{"compound": "diffusion of the pair of substitutional Al and a vacancy on Si sites along the Σ11 (113)[1-10] symmetric tilt grain boundary in fluorite NiSi2", "method": "RPBE", "remark": "not checked against measurements", "energy change on moving the defect from bulk NiSi2 to the boundary (negative if energetically favourable) [eV]": -0.75}